First-principles data

Pd2Au8Al in P-1, neutral Au vacancy (V_Au) (site 1 of 4), 33 atoms/cell | hybrid DFT (HSE06) | density of states within about 0.4 eV of the Fermi energy: 0.286 states/eV per atom
TiNi3Si8 in R-3m | DFT (r2SCAN) | density of states within about 0.4 eV of the Fermi energy: 0.355 states/eV per atom
MgAu5Al in P4/mmm, neutral Au vacancy (V_Au) (11-fold site), 28 atoms/cell | rev-vdW-DF2 | density of states within about 0.4 eV of the Fermi energy: 0.305 states/eV per atom
Ag2SnAsSe4 in P1, neutral interstitial Se (Se_i), 32 atoms/cell | DFT (r2SCAN) (remark: doubtful: the cells may differ in a second way, such as a distortion that only some of them made, so their differences needn't come from the stated change) | density of states within about 0.4 eV of the Fermi energy: 0.268 states/eV per atom
ZrPtGa in P-62c, Zr-site Hf (Hf_Zr), site fraction 1/12 | SG4 | density of states within about 0.4 eV of the Fermi energy: 0.401 states/eV per atom
AgFeRh4Al2 in P4/mmm | DFT (PBEsol) | density of states within about 0.4 eV of the Fermi energy: 0.603 states/eV per atom | spin polarization near the Fermi level: -2.48 % | maximum local spin moment: 3.193 Bohr magnetons
Fe3Ga in Pm-3n, Ga-site Cd (Cd_Ga), site fraction 1/8 | BEEF-vdW | density of states within about 0.4 eV of the Fermi energy: 0.679 states/eV per atom | spin polarization near the Fermi level: -22.86 % | total magnetic moment per cell: 52.46 Bohr magnetons | maximum local spin moment: 2.284 Bohr magnetons
GeBiTe3 in P21/m | r2SCAN-L | density of states within about 0.4 eV of the Fermi energy: 0.524 states/eV per atom
LaCoZn in P31m, neutral La vacancy (V_La), 27 atoms/cell | HSEsol | density of states within about 0.4 eV of the Fermi energy: 0.505 states/eV per atom
ScPdIn2 in C2/m, In-site Sn (Sn_In) (12-fold site), site fraction 1/16 | HISS | density of states within about 0.4 eV of the Fermi energy: 0.429 states/eV per atom
MnAsSe4, Mn-site Ti (Ti_Mn) in a sheet, x_Ti = 25% | GAM | density of states within about 0.4 eV of the Fermi energy: 0.329 states/eV per atom | spin polarization near the Fermi level: 13.26 % | total magnetic moment per cell: 6.796 Bohr magnetons | maximum local spin moment: 3.089 Bohr magnetons
BaPdAg2Ga4 in R-3m, Pd-site Cu (Cu_Pd), site fraction 1/4 | hybrid DFT (HSE06) | density of states within about 0.4 eV of the Fermi energy: 0.340 states/eV per atom
La4Ni3Sb8 in P-4m2, neutral Ni vacancy (V_Ni) (site 2 of 3), 30 atoms/cell | DFT (r2SCAN) (remark: doubtful) | density of states within about 0.4 eV of the Fermi energy: 0.568 states/eV per atom
cubic ZrAl3, Zr-site vanadium, site fraction 1/8 | DFT (PBEsol) | density of states within about 0.4 eV of the Fermi energy: 0.495 states/eV per atom
A15 V3Si in Pm-3n, Pb substituting for Si, 25% Pb | HSEsol | density of states within about 0.4 eV of the Fermi energy: 0.739 states/eV per atom
trigonal BaSi2 in P-3m1 | mBEEF | density of states within about 0.4 eV of the Fermi energy: 0.229 states/eV per atom
AgP2VS6, neutral P-on-S antisite defect (P_S) (site 2 of 3) in a sheet, 20 atoms/cell | DFT (PBEsol) (remark: not the ground state) | density of states within about 0.4 eV of the Fermi energy: 0.340 states/eV per atom | spin polarization near the Fermi level: 10.65 % | total magnetic moment per cell: 2.729 Bohr magnetons | maximum local spin moment: 1.432 Bohr magnetons
AuCu3-type YTl3 in Pm-3m, neutral Y vacancy, 32-atom cell | DFT (PBEsol) | density of states within about 0.4 eV of the Fermi energy: 0.532 states/eV per atom
AuIn2 in Fm-3m, Y substituting for Au, 1 in 8 | HSEsol (remark: doubtful) | density of states within about 0.4 eV of the Fermi energy: 0.294 states/eV per atom
MgZrPdZn in F-43m, neutral Mg vacancy (V_Mg), 32 atoms/cell | DFT (r2SCAN) | density of states within about 0.4 eV of the Fermi energy: 0.489 states/eV per atom
Ti4ZnInN2 in P-6m2, N-site C (C_N), site fraction 1/8 | DFT (r2SCAN) | density of states within about 0.4 eV of the Fermi energy: 0.437 states/eV per atom
NiAs-type AlAs | rVV10 | density of states within about 0.4 eV of the Fermi energy: 0.244 states/eV per atom
HfZrCuSi4 in Cmcm | DFT (PBEsol) | density of states within about 0.4 eV of the Fermi energy: 0.268 states/eV per atom | Hill-averaged shear modulus GH: 103.2 GPa | Hill Young's modulus EH: 249.2 GPa | VRH Poisson's ratio: 0.207 | polycrystalline longitudinal sound velocity: 6.385 km/s | polycrystalline transverse sound velocity: 3.880 km/s
Ta2W3S10 in P1 | HSE06+D3(BJ) | density of states within about 0.4 eV of the Fermi energy: 0.228 states/eV per atom
Ba2Mg6Ge3 in P31m | PBEsol+D3 | density of states within about 0.4 eV of the Fermi energy: 0.393 states/eV per atom
HfTi5C3N3 in P4mm, neutral N vacancy (V_N) (site 2 of 3), 48 atoms/cell | TM | density of states within about 0.4 eV of the Fermi energy: 0.312 states/eV per atom
RhAg7 in Fm-3m | r2SCAN+SOC | density of states within about 0.4 eV of the Fermi energy: 0.407 states/eV per atom
NiAl3 in Pmmm, Ni-site Cu (Cu_Ni), site fraction 1/8 | BEEF-vdW | density of states within about 0.4 eV of the Fermi energy: 0.394 states/eV per atom
HfNi11P in C2/m, neutral Ni vacancy (V_Ni) (next to 10 Ni), 26 atoms/cell | HISS (remark: doubtful: the cells may be in different spin or electronic states, so their differences needn't come from the stated change) | density of states within about 0.4 eV of the Fermi energy: 0.233 states/eV per atom | spin polarization near the Fermi level: 4.83 % | total magnetic moment per cell: 14.73 Bohr magnetons | maximum local spin moment: 0.944 Bohr magnetons
ScTi2Fe3 in P4/mmm | MVS | density of states within about 0.4 eV of the Fermi energy: 0.928 states/eV per atom
Ba2Au3Ge in Pmm2, neutral Ba vacancy (V_Ba) (next to 8 Au and 4 Ge), 24 atoms/cell | DFT (PBEsol) | density of states within about 0.4 eV of the Fermi energy: 0.459 states/eV per atom
Hf2Zr2TaS10 in P-3m1 | HSEsol | density of states within about 0.4 eV of the Fermi energy: 0.176 states/eV per atom